We ran HSE06 on r2SCAN geometries on an O atom (bonded to 2 In and 1 Zn; 2.93 Å from the defect) at an O vacancy (charge +2; the missing O was bonded to 1 Ga and 3 Zn; nearest metals Zn at 2.1 Å, Zn at 2.6 Å, Zn at 2.7 Å, Ga at 2.9 Å and In at 3.5 Å) in amorphous InGaZnO4 (remark: such values missed their lab check; a learned potential made the glass) and found that its quadrupole coupling C_Q of ¹⁷O is 6.78 MHz.